Calculated properties

MoCl$_{4}$(a) → MoCl$_{3}$(a) + Cl(a) on the Mo(110) surface with a preadsorbed aluminum density of 14.3 atoms/nm², 1.12 nm² surface supercell by optB88-vdW//rev-vdW-DF2 (remark: the same calculation in rev-vdW-DF2 missed its lab check on clean surfaces' barriers; it may split as it lands; further bonds break past the saddle) -> activation barrier from the adsorbed reactant 0.42 eV
CH$_{3}$CH$_{2}$OH* → CH$_{3}$CH$_{2}$O* + H* step on the (0001) facet of Ru precovered with 1.3 COD per nm², 1.59 nm² cell, cod: 1,5-cyclooctadiene by RPBE//rev-vdW-DF2 (remark: the reactant is unbound in this method, so this means little) -> activation barrier from the adsorbed reactant 0.71 eV
elementary step O$_{2}$* → 2O* on Ir(111) in the presence of 7.8 CO* per nm², 1.03 nm² surface supercell by RPBE//rev-vdW-DF2 -> activation barrier from the adsorbed reactant 0.20 eV, reverse activation barrier from the separately adsorbed products 2.16 eV, energy of the transition state less that on the clean surface, both relative to the gas 0.67 eV
the reaction Rh(CH2CHCH2)3* → Rh(CH2CHCH2)2(CH2CHCH)* + H* on Rh(111) precovered with 5.1 H per nm², 1.57 nm² cell by RPBE//rev-vdW-DF2 (remark: the barrier may be far too high, as the path may not begin at the reactant's lowest pose; the barrier may be too low, as DFT didn't follow the whole path; the reactant is unbound in this method, so this means little) -> activation barrier from the adsorbed reactant 0.37 eV